Relaxed structures from a DFT study of these cases:
- a 2-atom Re cluster on α-cristobalite SiO2(101) with 4.9 single silanols per nm²
- a single Re adatom on α-cristobalite SiO2(101) with 4.9 single silanols per nm²
- a 3-atom Re cluster on α-cristobalite SiO2(101) with 4.9 single silanols per nm²
- a 4-atom Re cluster on α-cristobalite SiO2(101) with 4.9 single silanols per nm²
- a 5-atom Re cluster on α-cristobalite SiO2(101) with 4.9 single silanols per nm²
- a 6-atom Re cluster on α-cristobalite SiO2(101) with 4.9 single silanols per nm²

They can include metastable forms and reference structures, such as a clean host or a free molecule. Learned potentials proposed many of the starting structures, and made any amorphous part.

A slab (H16O64Re4Si32, net moment 2 μB), relaxed in r2SCAN+rVV10 with the first 40 atoms held:
116
Lattice="12.8567 0 0 -2.0524 12.6918 0 0 0 26.8" pbc="T T F"
H 7.08 2.814 2
H 3.353 5.987 2
H -0.375 9.16 2
H 8.755 12.333 2
H 1.73 0.184 2.474
H 10.859 3.357 2.474
H 7.132 6.53 2.474
H 3.405 9.703 2.474
O 5.86 1.102 3.332
O 2.133 4.275 3.332
O 11.262 7.448 3.332
O 7.535 10.621 3.332
Si 6.589 2.542 3.355
Si 2.862 5.715 3.355
Si -0.866 8.888 3.355
Si 8.264 12.061 3.355
Si 2.254 0.294 3.843
O 9.267 0.518 3.774
Si 11.383 3.467 3.843
O 5.539 3.691 3.774
Si 7.656 6.64 3.843
O 1.812 6.864 3.774
Si 3.929 9.813 3.843
O 10.941 10.037 3.774
O 0 2.816 3.898
O 9.129 5.989 3.898
O 5.402 9.162 3.898
O 1.675 12.335 3.898
Si 5.232 0.017 4.345
O 2.383 1.84 4.29
Si 1.505 3.19 4.345
O 11.512 5.013 4.29
Si 10.634 6.363 4.345
O 7.785 8.186 4.29
Si 6.907 9.536 4.345
O 4.058 11.359 4.29
O 7.806 2.578 4.414
O 4.078 5.75 4.414
O 0.351 8.923 4.414
O 9.48 12.096 4.414
Si 5.376 4.892 4.847
Si 9.099 1.717 4.851
O 10.405 2.671 4.867
O 6.682 5.843 4.867
Si 1.651 8.066 4.858
O 2.955 9.018 4.865
Si 10.779 11.243 4.863
O -0.768 12.189 4.862
O 5.306 0.659 5.814
O 1.541 3.796 5.844
O 10.645 6.981 5.835
O 6.934 10.169 5.827
O 8.847 1.138 6.335
O 5.15 4.315 6.336
O 1.465 7.522 6.374
O 10.587 10.74 6.389
Si 4.635 0.347 7.235
O 0.076 2.094 7.21
O 5.56 8.44 7.241
O 1.827 11.607 7.17
Si 0.891 3.484 7.288
O 9.24 5.309 7.31
Si 10.017 6.729 7.296
Si 6.292 9.884 7.277
O 3.572 1.521 7.549
O 5.238 11.055 7.635
O -0.105 4.712 7.651
O 9.015 7.934 7.665
Si 9.375 1.286 7.857
Si 5.676 4.473 7.856
Si 1.976 7.7 7.906
Si 11.067 10.922 7.931
O 10.845 0.647 7.971
O 7.144 3.824 8.002
O 3.452 7.098 8.101
O -0.302 10.32 8.107
O 9.504 2.844 8.283
O 5.802 6.02 8.29
O 2.044 9.252 8.349
O 5.772 0.385 8.377
Si 12.331 1.135 8.392
O 2.053 3.431 8.419
Si 8.666 4.22 8.362
O 11.222 6.737 8.378
Si 5.005 7.423 8.386
O 7.461 9.934 8.393
Si 1.248 10.652 8.354
O -1.701 12.462 8.427
Si 3.419 2.632 8.71
Si -0.312 5.89 8.728
O 8.357 0.49 8.831
O 4.655 3.65 8.803
Si 8.777 9.084 8.786
Si 5.023 12.199 8.764
O 0.948 6.873 8.853
O 10.055 10.067 8.858
O 12.306 2.031 9.724
O 8.843 4.921 9.821
O 5.214 8.118 9.839
O 1.459 11.457 9.767
H 3.289 0.759 10.009
O 3.397 1.728 10.113
H 11.881 4.262 10.088
O -0.586 5.155 10.195
H 6.09 8.027 10.237
O 8.41 8.412 10.22
H 2.321 11.343 10.193
O 4.643 11.523 10.192
H 5.067 10.694 10.435
H 8.952 7.684 10.538
H -0.116 1.942 10.62
H 8.677 4.394 10.607
Re 2.534 2.654 11.889
Re 0.655 4.561 11.944
Re 0.563 2.584 13.005
Re 2.663 4.63 12.973

A slab (H16O64Re4Si32, net moment 2 μB), relaxed in r2SCAN+rVV10 with the first 40 atoms held:
116
Lattice="12.8567 0 0 -2.0524 12.6918 0 0 0 26.8" pbc="T T F"
H 7.08 2.814 2
H 3.353 5.987 2
H -0.375 9.16 2
H 8.755 12.333 2
H 1.73 0.184 2.474
H 10.859 3.357 2.474
H 7.132 6.53 2.474
H 3.405 9.703 2.474
O 5.86 1.102 3.332
O 2.133 4.275 3.332
O 11.262 7.448 3.332
O 7.535 10.621 3.332
Si 6.589 2.542 3.355
Si 2.862 5.715 3.355
Si -0.866 8.888 3.355
Si 8.264 12.061 3.355
Si 2.254 0.294 3.843
O 9.267 0.518 3.774
Si 11.383 3.467 3.843
O 5.539 3.691 3.774
Si 7.656 6.64 3.843
O 1.812 6.864 3.774
Si 3.929 9.813 3.843
O 10.941 10.037 3.774
O 0 2.816 3.898
O 9.129 5.989 3.898
O 5.402 9.162 3.898
O 1.675 12.335 3.898
Si 5.232 0.017 4.345
O 2.383 1.84 4.29
Si 1.505 3.19 4.345
O 11.512 5.013 4.29
Si 10.634 6.363 4.345
O 7.785 8.186 4.29
Si 6.907 9.536 4.345
O 4.058 11.359 4.29
O 7.806 2.578 4.414
O 4.078 5.75 4.414
O 0.351 8.923 4.414
O 9.48 12.096 4.414
Si 9.108 1.724 4.837
Si 10.776 11.235 4.848
O 10.412 2.672 4.864
Si 5.374 4.891 4.855
O 6.678 5.845 4.86
Si 1.651 8.065 4.85
O 2.95 9.026 4.861
O -0.777 12.191 4.866
O 5.256 0.627 5.845
O 1.507 3.827 5.825
O 10.699 7.012 5.816
O 6.916 10.178 5.83
O 8.934 1.128 6.328
O 5.164 4.31 6.346
O 1.479 7.483 6.343
O 10.554 10.65 6.337
O 9.191 5.407 7.213
Si 4.606 0.411 7.302
Si 0.917 3.64 7.309
Si 10.041 6.778 7.268
O 5.534 8.503 7.291
Si 6.315 9.914 7.3
O 1.738 11.71 7.315
O 0.195 2.186 7.388
O 9.048 8.013 7.578
O 3.628 1.638 7.657
O -0.127 4.809 7.659
O 5.295 11.122 7.686
Si 9.495 1.435 7.809
Si 5.726 4.497 7.858
Si 1.985 7.689 7.868
Si 11.089 10.812 7.852
O 10.935 0.737 8.023
O 7.193 3.847 7.984
O -0.305 10.151 8.007
O 9.616 2.997 8.119
O 3.455 7.064 8.081
O 5.849 6.061 8.236
O 2.112 9.261 8.239
O -1.597 12.383 8.223
Si 8.705 4.327 8.321
O 5.778 0.375 8.431
Si 12.472 1.05 8.36
O 2.131 3.696 8.366
O 11.187 6.765 8.403
Si 4.997 7.424 8.387
O 7.493 9.962 8.401
Si 1.21 10.589 8.352
Si 5.108 12.314 8.741
O 8.405 0.686 8.78
Si 3.404 2.797 8.774
Si -0.332 5.943 8.818
O 0.93 6.958 8.834
Si 8.799 9.078 8.768
O 4.721 3.721 8.864
O 10.067 10.087 8.867
O 8.891 5.048 9.747
O 1.358 11.265 9.829
O -0.231 1.557 9.945
O 5.15 8.054 9.873
O 2.959 2.128 10.191
O 8.457 8.322 10.159
H 0.677 1.74 10.251
O -0.413 5.315 10.29
H 8.82 7.438 10.296
H 6.038 8.067 10.251
O 5.255 11.874 10.309
H 3.546 1.489 10.602
H 8.948 4.499 10.577
H 11.75 4.671 10.553
H 1.058 10.751 10.582
H 4.697 11.225 10.743
Re 8.918 1.002 11.041
Re 10.975 1.94 11.373
Re 8.449 2.726 12.422
Re 10.494 3.729 12.627

A slab (H16O64Re4Si32), relaxed in r2SCAN+rVV10 with the first 40 atoms held:
116
Lattice="12.8567 0 0 -2.0524 12.6918 0 0 0 26.8" pbc="T T F"
H 7.08 2.814 2
H 3.353 5.987 2
H -0.375 9.16 2
H 8.755 12.333 2
H 1.73 0.184 2.474
H 10.859 3.357 2.474
H 7.132 6.53 2.474
H 3.405 9.703 2.474
O 5.86 1.102 3.332
O 2.133 4.275 3.332
O 11.262 7.448 3.332
O 7.535 10.621 3.332
Si 6.589 2.542 3.355
Si 2.862 5.715 3.355
Si -0.866 8.888 3.355
Si 8.264 12.061 3.355
Si 2.254 0.294 3.843
O 9.267 0.518 3.774
Si 11.383 3.467 3.843
O 5.539 3.691 3.774
Si 7.656 6.64 3.843
O 1.812 6.864 3.774
Si 3.929 9.813 3.843
O 10.941 10.037 3.774
O 0 2.816 3.898
O 9.129 5.989 3.898
O 5.402 9.162 3.898
O 1.675 12.335 3.898
Si 5.232 0.017 4.345
O 2.383 1.84 4.29
Si 1.505 3.19 4.345
O 11.512 5.013 4.29
Si 10.634 6.363 4.345
O 7.785 8.186 4.29
Si 6.907 9.536 4.345
O 4.058 11.359 4.29
O 7.806 2.578 4.414
O 4.078 5.75 4.414
O 0.351 8.923 4.414
O 9.48 12.096 4.414
Si 1.656 8.068 4.84
Si 9.105 1.718 4.854
O 10.405 2.68 4.864
Si 5.375 4.89 4.85
O 6.681 5.844 4.867
O 2.956 9.023 4.865
Si 10.778 11.237 4.858
O -0.777 12.192 4.862
O 5.267 0.652 5.824
O 1.494 3.835 5.832
O 10.654 6.982 5.837
O 6.921 10.214 5.806
O 5.149 4.313 6.34
O 1.51 7.452 6.327
O 8.93 1.143 6.352
O 10.581 10.651 6.351
Si 4.617 0.425 7.283
O 0.15 2.115 7.277
Si 0.902 3.542 7.302
O 9.229 5.326 7.304
Si 10.002 6.742 7.287
O 5.622 8.503 7.267
Si 6.307 9.976 7.273
O 1.73 11.736 7.276
O 3.625 1.658 7.601
O 8.998 7.948 7.645
O -0.161 4.711 7.719
O 5.246 11.121 7.652
Si 2.067 7.743 7.818
Si 9.432 1.32 7.883
Si 5.686 4.471 7.857
Si -1.725 10.821 7.871
O 7.15 3.802 7.997
O -0.261 10.176 8.027
O 10.91 0.71 8.085
O 3.531 7.111 8.062
O 2.156 9.301 8.136
O 5.882 6.037 8.231
O 9.543 2.887 8.287
Si 5.082 7.425 8.338
O 7.519 10.033 8.339
O -1.618 12.38 8.271
O 5.788 0.429 8.395
Si 12.453 1.062 8.392
O 2.08 3.619 8.398
Si 8.661 4.233 8.354
O 11.192 6.748 8.398
Si 1.261 10.636 8.378
Si -0.308 5.958 8.712
Si 8.783 9.123 8.744
O 8.394 0.544 8.837
Si 3.388 2.741 8.783
O 0.991 6.936 8.758
Si 5.048 12.262 8.807
O 4.669 3.728 8.86
O 10.11 10.027 8.854
O 8.801 4.951 9.815
O 5.414 8.088 9.834
O 1.491 11.243 9.848
O -0.249 1.723 9.866
H 6.364 8.241 10.039
H 0.642 1.757 10.237
O 3.029 1.99 10.176
O 8.301 8.449 10.156
H 3.41 1.118 10.337
O -0.246 5.592 10.323
O 4.902 11.617 10.274
H 8.792 7.696 10.498
H 4.072 11.182 10.514
H 8.436 4.487 10.573
H 1.627 10.516 10.594
H -0.735 4.894 10.765
Re 1.548 6.732 11.089
Re 3.977 7.782 11.499
Re 2.013 8.726 12.075
Re 3.245 5.757 12.173

A slab (H16O64Re4Si32), relaxed in r2SCAN+rVV10 with the first 40 atoms held:
116
Lattice="12.8567 0 0 -2.0524 12.6918 0 0 0 26.8" pbc="T T F"
H 7.08 2.814 2
H 3.353 5.987 2
H -0.375 9.16 2
H 8.755 12.333 2
H 1.73 0.184 2.474
H 10.859 3.357 2.474
H 7.132 6.53 2.474
H 3.405 9.703 2.474
O 5.86 1.102 3.332
O 2.133 4.275 3.332
O 11.262 7.448 3.332
O 7.535 10.621 3.332
Si 6.589 2.542 3.355
Si 2.862 5.715 3.355
Si -0.866 8.888 3.355
Si 8.264 12.061 3.355
Si 2.254 0.294 3.843
O 9.267 0.518 3.774
Si 11.383 3.467 3.843
O 5.539 3.691 3.774
Si 7.656 6.64 3.843
O 1.812 6.864 3.774
Si 3.929 9.813 3.843
O 10.941 10.037 3.774
O 0 2.816 3.898
O 9.129 5.989 3.898
O 5.402 9.162 3.898
O 1.675 12.335 3.898
Si 5.232 0.017 4.345
O 2.383 1.84 4.29
Si 1.505 3.19 4.345
O 11.512 5.013 4.29
Si 10.634 6.363 4.345
O 7.785 8.186 4.29
Si 6.907 9.536 4.345
O 4.058 11.359 4.29
O 7.806 2.578 4.414
O 4.078 5.75 4.414
O 0.351 8.923 4.414
O 9.48 12.096 4.414
Si 9.101 1.717 4.849
Si 5.383 4.896 4.84
O 10.406 2.671 4.866
O 6.682 5.853 4.863
Si 1.648 8.064 4.854
O 2.953 9.017 4.864
Si 10.782 11.239 4.85
O -0.776 12.198 4.864
O 5.237 0.666 5.826
O 1.531 3.8 5.843
O 10.647 7.011 5.823
O 6.938 10.148 5.837
O 8.874 1.125 6.334
O 5.226 4.288 6.319
O 1.429 7.487 6.346
O 10.611 10.664 6.348
Si 4.629 0.375 7.29
O 0.061 2.164 7.281
Si 0.877 3.559 7.294
O 9.291 5.338 7.301
Si 10.028 6.785 7.29
O 5.467 8.55 7.327
Si 6.3 9.931 7.303
O 1.844 11.626 7.252
O -0.118 4.778 7.643
O 5.312 11.166 7.618
O 3.56 1.53 7.694
O 9.003 7.967 7.662
Si 5.737 4.535 7.834
Si 9.407 1.295 7.85
Si 1.987 7.648 7.861
Si -1.729 10.865 7.87
O 10.867 0.621 8.002
O 3.448 6.985 7.983
O 7.201 3.885 8.06
O -0.257 10.246 8.084
O 9.589 2.866 8.208
O 5.869 6.095 8.182
Si 12.379 1.073 8.343
Si 8.742 4.226 8.332
O 2.117 9.205 8.273
O -1.627 12.43 8.268
O 5.802 0.439 8.394
O 2.034 3.52 8.43
O 11.222 6.817 8.379
Si 4.962 7.421 8.375
O 7.472 9.939 8.417
Si 1.292 10.588 8.377
Si 3.419 2.754 8.734
O 4.646 3.775 8.741
Si -0.341 5.929 8.762
Si 8.804 9.113 8.803
O 10.091 10.096 8.836
Si 5.058 12.264 8.783
O 8.388 0.565 8.863
O 0.964 6.872 8.852
O 12.516 1.788 9.802
O 1.455 11.268 9.845
O 8.963 4.832 9.865
O 5.102 8.026 9.866
H 9.886 4.977 10.145
O -0.771 5.259 10.185
H 2.349 11.289 10.214
O 4.693 11.533 10.185
O 3.417 2.207 10.297
O 8.559 8.48 10.268
H 5.135 10.704 10.4
H 3.041 1.341 10.498
H -0.249 4.526 10.523
H 12.174 1.32 10.568
H 5.229 7.356 10.574
H 9.308 8.234 10.813
Re 7.51 4.542 11.578
Re 4.881 3.204 11.796
Re 5.533 5.282 12.397
Re 6.878 2.677 12.672

A slab (H16O64Re4Si32, net moment 2 μB), relaxed in r2SCAN+rVV10 with the first 40 atoms held:
116
Lattice="12.8567 0 0 -2.0524 12.6918 0 0 0 26.8" pbc="T T F"
H 7.08 2.814 2
H 3.353 5.987 2
H -0.375 9.16 2
H 8.755 12.333 2
H 1.73 0.184 2.474
H 10.859 3.357 2.474
H 7.132 6.53 2.474
H 3.405 9.703 2.474
O 5.86 1.102 3.332
O 2.133 4.275 3.332
O 11.262 7.448 3.332
O 7.535 10.621 3.332
Si 6.589 2.542 3.355
Si 2.862 5.715 3.355
Si -0.866 8.888 3.355
Si 8.264 12.061 3.355
Si 2.254 0.294 3.843
O 9.267 0.518 3.774
Si 11.383 3.467 3.843
O 5.539 3.691 3.774
Si 7.656 6.64 3.843
O 1.812 6.864 3.774
Si 3.929 9.813 3.843
O 10.941 10.037 3.774
O 0 2.816 3.898
O 9.129 5.989 3.898
O 5.402 9.162 3.898
O 1.675 12.335 3.898
Si 5.232 0.017 4.345
O 2.383 1.84 4.29
Si 1.505 3.19 4.345
O 11.512 5.013 4.29
Si 10.634 6.363 4.345
O 7.785 8.186 4.29
Si 6.907 9.536 4.345
O 4.058 11.359 4.29
O 7.806 2.578 4.414
O 4.078 5.75 4.414
O 0.351 8.923 4.414
O 9.48 12.096 4.414
Si 5.38 4.899 4.829
Si 1.642 8.063 4.846
Si 9.101 1.717 4.858
O 10.412 2.665 4.865
O 6.683 5.848 4.864
O 2.949 9.015 4.863
Si 10.777 11.234 4.866
O -0.775 12.191 4.865
O 1.551 3.782 5.849
O 10.725 7.015 5.815
O 7.013 10.183 5.819
O 5.194 0.632 5.853
O 5.191 4.306 6.316
O 1.383 7.458 6.316
O 8.857 1.172 6.359
O 10.585 10.671 6.373
O 5.416 8.554 7.059
O 9.432 5.197 7.158
Si 6.302 9.892 7.233
O 0.202 2.053 7.31
Si 0.925 3.497 7.305
Si 10.102 6.664 7.253
Si 4.644 0.369 7.351
O 1.76 11.675 7.362
O 8.995 7.786 7.6
O 5.345 11.13 7.586
O -0.113 4.675 7.668
O 3.687 1.596 7.846
Si 5.812 4.645 7.764
Si 1.952 7.628 7.819
Si 9.407 1.306 7.88
O 3.425 6.97 7.884
Si 11.049 10.779 7.927
O 10.886 0.674 7.953
O 7.242 3.958 7.96
O 5.895 6.218 8.062
O -0.319 10.187 8.122
Si 4.916 7.509 8.193
O 2.08 9.189 8.206
Si 8.789 4.273 8.332
O 5.856 0.378 8.41
Si 12.394 1.036 8.4
O 9.54 2.845 8.353
O 2.104 3.56 8.43
O 11.248 6.722 8.396
O 7.414 9.738 8.408
Si 1.228 10.55 8.417
O -1.732 12.318 8.419
Si 8.743 8.898 8.743
Si 3.498 2.868 8.799
O 4.751 3.918 8.782
Si -0.303 5.839 8.778
O 0.973 6.827 8.823
O 10.009 9.904 8.83
Si 5.106 12.19 8.785
O 8.426 0.497 8.877
O 5.029 8.315 9.592
O 9.005 5.109 9.697
O 12.529 1.688 9.878
O 1.391 11.104 9.929
H 12.236 2.596 10.022
H 9.025 7.222 10.131
O 8.476 8.03 10.149
O -0.503 5.048 10.183
H 5.012 10.467 10.195
O 4.783 11.407 10.166
H 2.287 11.186 10.276
O 3.646 2.657 10.435
H 4.855 7.757 10.436
H 8.39 4.896 10.494
H 11.832 5.449 10.881
H 2.954 2.299 10.998
Re 5.101 4.425 11.018
Re 6.768 6.598 11.352
Re 4.714 6.294 12.243
Re 6.975 4.56 12.295

A slab (H16O64Re4Si32, net moment 2 μB), relaxed in r2SCAN+rVV10 with the first 40 atoms held:
116
Lattice="12.8567 0 0 -2.0524 12.6918 0 0 0 26.8" pbc="T T F"
H 7.08 2.814 2
H 3.353 5.987 2
H -0.375 9.16 2
H 8.755 12.333 2
H 1.73 0.184 2.474
H 10.859 3.357 2.474
H 7.132 6.53 2.474
H 3.405 9.703 2.474
O 5.86 1.102 3.332
O 2.133 4.275 3.332
O 11.262 7.448 3.332
O 7.535 10.621 3.332
Si 6.589 2.542 3.355
Si 2.862 5.715 3.355
Si -0.866 8.888 3.355
Si 8.264 12.061 3.355
Si 2.254 0.294 3.843
O 9.267 0.518 3.774
Si 11.383 3.467 3.843
O 5.539 3.691 3.774
Si 7.656 6.64 3.843
O 1.812 6.864 3.774
Si 3.929 9.813 3.843
O 10.941 10.037 3.774
O 0 2.816 3.898
O 9.129 5.989 3.898
O 5.402 9.162 3.898
O 1.675 12.335 3.898
Si 5.232 0.017 4.345
O 2.383 1.84 4.29
Si 1.505 3.19 4.345
O 11.512 5.013 4.29
Si 10.634 6.363 4.345
O 7.785 8.186 4.29
Si 6.907 9.536 4.345
O 4.058 11.359 4.29
O 7.806 2.578 4.414
O 4.078 5.75 4.414
O 0.351 8.923 4.414
O 9.48 12.096 4.414
Si 5.375 4.89 4.85
Si 1.656 8.068 4.84
Si 9.106 1.718 4.854
O 10.405 2.679 4.864
O 6.68 5.844 4.866
O 2.954 9.024 4.865
Si 10.778 11.237 4.857
O -0.776 12.191 4.862
O 5.266 0.641 5.83
O 1.496 3.836 5.831
O 10.653 6.983 5.836
O 6.922 10.218 5.805
O 5.149 4.314 6.34
O 1.504 7.449 6.324
O 8.93 1.142 6.35
O 10.58 10.653 6.351
O 5.608 8.503 7.242
Si 4.624 0.423 7.294
O 0.16 2.103 7.269
Si 0.901 3.536 7.298
O 9.224 5.324 7.298
Si 10.002 6.739 7.286
Si 6.304 9.971 7.269
O 1.727 11.738 7.299
O 3.641 1.662 7.613
O 8.999 7.944 7.644
O -0.17 4.694 7.718
O 5.245 11.116 7.659
Si 2.062 7.725 7.817
Si 9.435 1.321 7.88
Si 5.69 4.478 7.856
Si -1.731 10.818 7.872
O 7.148 3.801 7.998
O 3.528 7.092 8.045
O -0.266 10.169 8.025
O 10.914 0.712 8.083
O 2.154 9.285 8.138
O 5.889 6.046 8.223
O 9.543 2.887 8.284
Si 5.075 7.426 8.318
O 7.51 10.014 8.343
O -1.617 12.375 8.281
O 5.791 0.417 8.411
Si 12.457 1.06 8.389
O 2.078 3.617 8.396
Si 8.662 4.234 8.353
O 11.192 6.741 8.393
Si 1.257 10.615 8.371
Si -0.316 5.94 8.714
Si 8.781 9.114 8.748
O 8.399 0.544 8.835
Si 3.392 2.754 8.785
O 0.98 6.924 8.753
Si 5.058 12.256 8.815
O 4.666 3.75 8.864
O 10.102 10.028 8.852
O 8.802 4.956 9.809
O 5.394 8.108 9.807
O 1.489 11.214 9.85
O -0.241 1.734 9.858
H 6.343 8.218 10.037
H 0.648 1.747 10.236
O 3.032 2.019 10.185
O 8.31 8.443 10.161
O -0.269 5.572 10.321
O 4.938 11.621 10.288
H 3.472 1.189 10.397
H 8.821 7.712 10.521
H 8.47 4.486 10.577
H 1.603 10.514 10.564
H 4.139 11.15 10.56
H -0.571 4.752 10.719
Re 1.473 6.827 11.101
Re 3.902 7.947 11.455
Re 1.919 8.721 12.264
Re 3.116 6.088 12.446

A slab (H16O64Re4Si32), relaxed in r2SCAN+rVV10 with the first 40 atoms held:
116
Lattice="12.8567 0 0 -2.0524 12.6918 0 0 0 26.8" pbc="T T F"
H 7.08 2.814 2
H 3.353 5.987 2
H -0.375 9.16 2
H 8.755 12.333 2
H 1.73 0.184 2.474
H 10.859 3.357 2.474
H 7.132 6.53 2.474
H 3.405 9.703 2.474
O 5.86 1.102 3.332
O 2.133 4.275 3.332
O 11.262 7.448 3.332
O 7.535 10.621 3.332
Si 6.589 2.542 3.355
Si 2.862 5.715 3.355
Si -0.866 8.888 3.355
Si 8.264 12.061 3.355
Si 2.254 0.294 3.843
O 9.267 0.518 3.774
Si 11.383 3.467 3.843
O 5.539 3.691 3.774
Si 7.656 6.64 3.843
O 1.812 6.864 3.774
Si 3.929 9.813 3.843
O 10.941 10.037 3.774
O 0 2.816 3.898
O 9.129 5.989 3.898
O 5.402 9.162 3.898
O 1.675 12.335 3.898
Si 5.232 0.017 4.345
O 2.383 1.84 4.29
Si 1.505 3.19 4.345
O 11.512 5.013 4.29
Si 10.634 6.363 4.345
O 7.785 8.186 4.29
Si 6.907 9.536 4.345
O 4.058 11.359 4.29
O 7.806 2.578 4.414
O 4.078 5.75 4.414
O 0.351 8.923 4.414
O 9.48 12.096 4.414
Si 9.094 1.719 4.844
Si 5.378 4.894 4.836
Si 1.652 8.059 4.843
O 10.41 2.661 4.871
O 6.682 5.848 4.861
O 2.947 9.024 4.862
Si 10.784 11.238 4.863
O -0.776 12.2 4.864
O 5.191 0.651 5.838
O 1.555 3.796 5.839
O 10.678 6.984 5.837
O 6.975 10.207 5.808
O 8.779 1.165 6.327
O 5.182 4.297 6.314
O 1.495 7.392 6.305
O 10.663 10.681 6.382
O 5.521 8.544 7.183
Si 0.976 3.631 7.33
O 9.352 5.302 7.335
Si 10.092 6.74 7.319
Si 6.315 9.946 7.25
Si 4.645 0.513 7.355
O 0.155 2.233 7.413
O 1.769 11.813 7.467
O -0.048 4.849 7.618
O 5.297 11.144 7.597
O 10.884 0.649 7.728
O 9.054 7.926 7.669
Si 9.405 1.291 7.806
O 3.701 1.742 7.784
Si 5.783 4.561 7.789
Si 2.057 7.671 7.795
O 7.223 3.84 7.928
Si -1.736 10.879 7.931
O 3.526 7.054 8.042
O 2.16 9.268 7.982
O 5.992 6.137 8.076
O -0.255 10.293 8.216
Si 12.324 1.084 8.295
O 9.576 2.83 8.287
Si 5.073 7.447 8.291
O -1.686 12.45 8.327
O 5.902 0.506 8.37
O 2.142 3.695 8.435
Si 8.733 4.215 8.353
O 11.273 6.784 8.426
O 7.478 9.932 8.374
Si 1.318 10.576 8.388
O 4.749 3.949 8.841
Si -0.233 5.967 8.778
O 1.028 6.982 8.836
Si 8.796 9.084 8.773
Si 5.095 12.26 8.752
O 8.486 0.477 8.859
Si 3.502 2.92 8.9
O 10.072 10.071 8.853
O 12.066 1.668 9.834
O 8.841 4.89 9.828
O 5.272 8.056 9.783
H 11.948 2.627 9.927
O 1.701 10.829 9.973
H 6.172 8.033 10.137
O -0.428 5.214 10.206
O 8.408 8.429 10.211
H 2.653 10.887 10.177
O 4.673 11.548 10.154
O 3.43 2.464 10.42
H 5.235 10.861 10.522
H 8.594 4.367 10.594
H 8.978 7.738 10.562
H 0.3 5.225 10.831
Re 0.315 0.829 11.645
Re 2.504 1.318 11.658
Re 0.678 11.774 11.785
H 2.106 11.251 12.51
Re -1.056 12.034 13.213

A slab (H16O64Re4Si32), relaxed in PBEsol with the first 40 atoms held:
116
Lattice="12.8567 0 0 -2.0524 12.6918 0 0 0 26.8" pbc="T T F"
H 7.08 2.814 2
H 3.353 5.987 2
H -0.375 9.16 2
H 8.755 12.333 2
H 1.73 0.184 2.474
H 10.859 3.357 2.474
H 7.132 6.53 2.474
H 3.405 9.703 2.474
O 5.86 1.102 3.332
O 2.133 4.275 3.332
O 11.262 7.448 3.332
O 7.535 10.621 3.332
Si 6.589 2.542 3.355
Si 2.862 5.715 3.355
Si -0.866 8.888 3.355
Si 8.264 12.061 3.355
Si 2.254 0.294 3.843
O 9.267 0.518 3.774
Si 11.383 3.467 3.843
O 5.539 3.691 3.774
Si 7.656 6.64 3.843
O 1.812 6.864 3.774
Si 3.929 9.813 3.843
O 10.941 10.037 3.774
O 0 2.816 3.898
O 9.129 5.989 3.898
O 5.402 9.162 3.898
O 1.675 12.335 3.898
Si 5.232 0.017 4.345
O 2.383 1.84 4.29
Si 1.505 3.19 4.345
O 11.512 5.013 4.29
Si 10.634 6.363 4.345
O 7.785 8.186 4.29
Si 6.907 9.536 4.345
O 4.058 11.359 4.29
O 7.806 2.578 4.414
O 4.078 5.75 4.414
O 0.351 8.923 4.414
O 9.48 12.096 4.414
Si 9.111 1.719 4.876
O 10.409 2.688 4.877
Si 5.368 4.881 4.872
O 6.683 5.836 4.885
Si 1.658 8.074 4.868
O 2.97 9.018 4.882
Si 10.777 11.236 4.87
O -0.769 12.188 4.879
O 5.351 0.662 5.811
O 1.511 3.886 5.797
O 6.896 10.192 5.826
O 10.655 6.934 5.874
O 8.983 1.186 6.409
O 5.093 4.289 6.368
O 1.479 7.615 6.426
O 10.548 10.67 6.377
Si 4.634 0.473 7.243
O 0.046 2.187 7.206
Si 0.865 3.584 7.24
O 1.744 11.771 7.223
Si 9.989 6.748 7.337
Si 6.311 10.017 7.322
O 3.659 1.75 7.424
O 9.093 5.398 7.38
O 5.642 8.54 7.432
O -0.15 4.819 7.591
O 9.053 8.026 7.659
O 5.254 11.184 7.678
Si 5.567 4.464 7.91
Si 1.991 7.903 7.948
Si 11.083 10.905 7.902
Si 9.42 1.413 7.97
O 7.029 3.798 8.108
O -0.293 10.288 8.069
O 5.763 6.038 8.238
O 3.469 7.297 8.175
O 10.902 0.867 8.31
O 2.049 3.622 8.323
O -1.661 12.472 8.263
O 5.766 0.5 8.399
O 9.46 2.989 8.377
O 2.056 9.435 8.44
O 7.552 10.136 8.361
Si 1.196 10.829 8.444
Si 12.483 1.196 8.452
Si 8.533 4.31 8.45
O 11.153 6.696 8.498
Si 5.04 7.462 8.485
Si -0.293 5.947 8.723
Si 3.234 2.574 8.767
Si 8.786 9.18 8.773
Si 5.021 12.327 8.833
O 8.37 0.608 8.9
O 0.937 7.019 8.878
O 10.102 10.103 8.934
O 4.527 3.708 8.979
O 0.058 1.909 9.848
O 8.629 5.068 9.901
O 1.372 11.603 9.851
H 1.141 12.582 9.939
O 2.848 1.695 10.009
O 5.473 8.021 10.009
H 1.046 1.815 10.061
H 6.445 8.265 10.117
O -0.117 5.261 10.247
O 8.247 8.449 10.155
O 4.792 11.679 10.298
H -0.258 4.295 10.362
H 8.649 7.587 10.374
H 3.863 11.526 10.549
H 8.271 4.6 10.674
Re 3.752 4.758 10.812
Re 1.865 5.959 10.929
Re 4.383 6.791 11.529
Re 2.626 6.639 12.95
H 2.054 8.101 13.583
